Computed values

formula, symmetry, theory, ΔH_f [eV/atom]
Hf₂Ru, No. 123, DFT-PBEsol, -0.48
Ca₂AsP₃N₈, No. 1, DFT-r2SCAN, -0.75
NiZrO₃, No. 148, DFT-HSE06, -2.64
MoVC, No. 11, PET-OMat-S (machine-learned potential), -0.34